Simulation summary

Ba2CdSe3 (Pnma) / MACE-MPA-0 (machine-learned potential) / heat of formation -1.59 eV atom⁻¹
Sn2C9Si5 (R3m) / PBEsol / heat of formation 0.79 eV atom⁻¹